solid Al2(CH2SiMe3)4(dmae)2 (CH2SiMe3 has SMILES C[Si](C)(C)[CH2-]), molecular crystal, space group C2/c, 2 formula units per primitive cell, hypothetical packing copied from the In analogue by rev-vdW-DF2 -> mean Al-O bond length 1.911 Å, mean Al-C bond length 2.003 Å, mean Al-N bond length 2.372 Å, shortest intermolecular H-H contact 2.15 Å, shortest intermolecular C-H contact 2.80 Å, shortest intermolecular C-C contact 3.70 Å